Computed values

When orthorhombic AlAg3F8 (C222) (-2% uniaxial strain parallel to [100]) is calculated with r²SCAN, the average DOS within approximately ±0.4 eV of the Fermi level is 0.496 states/eV per atom, the ΔE vs. the undeformed cell is 0.828 meV per atom and the uniaxial normal stress (compression negative) is -0.601 GPa.
When rhombohedral BiSb3Se3 (R-3m) is calculated with r2SCAN+rVV10, the average DOS within approximately ±0.4 eV of the Fermi level is 0.087 states/eV per atom.
When monoclinic InGeSb (Cm) is calculated with GGA-PBEsol, the average DOS within approximately ±0.4 eV of the Fermi level is 0.428 states/eV per atom.
When trigonal AlIn5N3As3 (P3m1) (applied [0001]–[11-20] shear of +3%) is calculated with HSE, the average DOS within approximately ±0.4 eV of the Fermi level is 0.060 states/eV per atom.